Computed values

compound  space group  case  functional  remark  result
Ti2Ni3Be  P63/mmc  -  DFT-r2SCAN  -  density 6.58 g/cm³; ΔE vs. competing phases 28 meV per atom; cohesive energy of the solid 4.93 eV per atom; total density of states (TDOS) at EF 0.97 per eV per atom
Pb3SiTe4  Pm-3m  -  r2SCAN+rVV10  -  bulk modulus B 46 GPa
MgSiAsP  Cc  -  DFT-r2SCAN  -  formation energy per atom -0.5 eV per atom
Na2MnSnS4  I-4  -  DFT-HSE06  -  volume per atom 26 Å^3/atom
AsRb2S3  C2/m  -  DFT-r2SCAN  -  bulk modulus B 15 GPa
N3Zr4  C2/m  compare: mixture  DFT (LDA)  -  volume in the local-density approximation 13.29 Å^3/atom; E_f (LDA) -1.893 eV per atom
elpasolite AlH6LiNa2  -  -  DFT-HSE06  -  computed band-gap energy 3.8 eV
Al4C4Si  P63mc  element: C  DFT-r2SCAN  -  mean screening shift of the C 1s core level -0.40 eV
Cu4GaSn  Cmcm  -  DFT-r2SCAN  -  formation energy per atom 0.0 eV per atom
HgMg2S4Zn  I-42m  (102) facet  DFT-r2SCAN  -  surface energy per unit area 0.5 J/m^2
K3SiTe3  C2/m  -  DFT-HSE06  -  computed Eg (direct) 2.88 eV
Ti3Ni4As4  Immm  -  DFT-r2SCAN  the magnetic order is undecided  maximum local magnetic moment 0.19 μB; Js 0.05 T; magnitude of the spin polarization at the Fermi level 6 %; energy of the lowest non-ferromagnetic order relative to the ferromagnetic state 1 meV per magnetic atom
AuRuSc2  Fm-3m  -  DFT-r2SCAN  -  net spin moment 0.0 μB/atom
PdCr2O6  Pnnm  -  DFT-r2SCAN  -  density 5.52 g/cm³; ΔE vs. competing phases 65 meV per atom; cohesive energy of the solid 4.66 eV per atom
FeGeNb  P-62m  -  DFT-r2SCAN  -  shear elastic modulus 86 GPa; Young's modulus E 221 GPa
Co2PS3  P21  double counting: fixed, bands: r2scan, kelvin: 600  r2SCAN+DMFT at 600 K with no U on the anions and a fixed double counting  -  percentage of magnetic-ion-derived states at the poorer edge of the DMFT gap Eg, reported as 0 if Eg is zero or set by a wide band 0.00 %
AlCa2Zn7  P-4m2  -  DFT-r2SCAN  -  computed band-gap energy 0.0 eV
ErSi  Cmcm  -  DFT-r2SCAN  -  formation energy per atom -0.9 eV per atom
Sc2Mn12GaGe11  P-6m2  (0001) surface  DFT-r2SCAN  -  surface energy per unit area 1.5 J/m^2
B3MnV  Cmcm  (101) facet  DFT-r2SCAN  -  surface energy per unit area 2.6 J/m^2
AgO5TeV  P21/c  -  r2SCAN+U  -  volume per atom 14 Å^3/atom
WC-type SeZr  -  -  r2SCAN+rVV10  -  net spin moment 0.0 μB/atom
As3Ge3Rb  Pnma  -  r2SCAN+rVV10  -  density 4.80 g/cm³; ΔE vs. competing phases -10 meV per atom; cohesive energy of the solid 3.43 eV per atom
O8TiWY2  I-4  -  AFQMC on the volume (with the RPA's size correction)  -  B_AFQMC 144.9 GPa; equilibrium volume V0 from auxiliary-field QMC 12.03 Å^3/atom; AFQMC volume correction -0.8 %
AgBa2F2InP2  P-4m2  -  DFT-HSE06  -  formation energy per atom -1.9 eV per atom
MnSn4Ti  P6222  -  DFT-r2SCAN  -  bulk modulus B 67 GPa
AlCr4  R-3m  -  DFT-r2SCAN  -  volume per atom 13 Å^3/atom
Ge4Zr5  Pnma  -  DFT-r2SCAN  -  formation energy per atom -0.9 eV per atom
CaNi2PSi  I4mm  -  DFT-r2SCAN  -  net spin moment 0.0 μB/atom
delta-AlF6K3  -  -  r2SCAN+rVV10  -  net spin moment 0.0 μB/atom
TiTaTe4  P-3m1  (0001) surface  r2SCAN+rVV10  -  surface energy per unit area 0.2 J/m^2
Mn2NZn  Cmcm  -  DFT-r2SCAN  -  formation energy per atom -0.4 eV per atom